Calculated properties

Task: estimate the PBEsol+SOC result for WIrCoCu in F-43m, #216.
Answer: DOS within ~0.2 eV of E_F 0.634 states/eV per atom, largest local spin magnetic moment μ_spin 0.897 μ_B and largest orbital moment magnitude on any atom 0.028 μ_B

Task: estimate the r2SCAN+D3(BJ) result for C8H6Se2 in P21/c.
Answer: density ρ 2.241 g cm⁻³, average nearest-neighbor distance 1.216 Å, unit cell dimension a 9.172 Å, b lattice parameter 5.788 Å, lattice constant c 7.859 Å and angle β between the conventional lattice vectors a and c 112.5 deg

Task: estimate the DFT-r2SCAN result for V2Ta3Mo2C7 in R3m, #160.
Answer: V/N 10.3 Å³ per atom

Q: What does DFT-r2SCAN give for V5Cu in P4/mmm, #123 (cell parameters taken from Nb5Cu)?
A: The average nearest-neighbor distance is 2.753 Å and the mean distance d_avg of the 14 nearest atoms from the V site is 2.982 Å.

Task: estimate the DFT-r2SCAN result for VNi2Si3 in I-42d.
Answer: V/N 13.3 Å³ per atom

Q: What does HSE06+D3 give for TiBr2Cl in Amm2 (on the lattice of ZrBr2Cl)?
A: The calculated VBM–CBM gap is 1.84 eV.

Q: What does r2SCAN+SOC give for FePd3B4 in Pmm2, #25 (parallel spins)?
A: The magnetic moment per atom is 0.22 Bohr magnetons per atom.

Task: estimate the AM05 result for YCu4Al2 in I4/mmm, #139 (remark: doubtful: it includes the strain energy of another functional's geometry).
Answer: formation energy -0.35 eV per atom

Q: What does LAK give for TiTaRu2Ga4 in P4mm?
A: The DOS within ~0.2 eV of E_F is 0.611 states/eV per atom.

Task: estimate the TASK result for xenon in Fm-3m, #225.
Answer: average electron effective mass 0.46 m0

Task: estimate the DD-r2SCANH result for C3H12GaN in R3m.
Answer: calculated VBM–CBM gap 9.04 eV

Q: What does DFT-PBEsol give for Mg2VO3 in Immm, #71?
A: The V/N is 9.3 Å³ per atom.